Calculated properties

A surface Ru atom (bonded to 3 H and 9 Ru, and to C of the adsorbate; 0.4 Å above the adsorbate-free surface's top heavy atom) beside intact adsorbed CF2 on H-covered Ru(0001) (θ = 1 ML, fcc sites) (coverage 0.99 per nm²) was studied in r2SCAN+rVV10 (remark: at best metastable, as a reacted form is lower; a bond of the surface opens), where its shortest Ru–H bond equals 1.58 angstrom, its maximum bond distance r_max(Ru–H) equals 1.79 angstrom, its shortest Ru–Ru bond equals 2.64 angstrom, its maximum Ru–Ru bond length equals 2.93 angstrom and its d(Ru–C_ads) equals 2.08 angstrom.